r²SCAN run on MgZnSeS (space group P1), -2.4% biaxial strain in the (001) plane finished: lowest Γ-point phonon frequency excluding acoustic modes (imaginary reported as negative) = 55.15 cm-1, ε∞ (isotropic average) = 5.197, directionally averaged long-wavelength refractive index = 2.280
PET-OMat-S (machine-learned potential) run on yttrium indium gallium selenide (Y4In3GaSe2) (space group Pm) finished: lowest Γ-point phonon frequency excluding acoustic modes (imaginary reported as negative) = 58.53 cm-1
PET-OMAD-S (machine-learned potential) run on Sr2Lu2Cu2Se3S3 (space group Cm) finished: incompressibility = 55 GPa
GGA-PBEsol run on LuPd2Sn (space group Fm-3m), +2.25% shear strain between [001] and [110] finished: density of states within about 0.2 eV of the Fermi energy = 0.432 states/eV per atom, average band velocity magnitude at EF = 5.699 10⁵ m/s, Drude plasma energy ħω_p averaged over directions = 4.767 eV, direction-averaged ρλ = 13.66 10⁻¹⁶ Ω m², E_strain = 1.294 meV/atom, shear stress = 1.020 GPa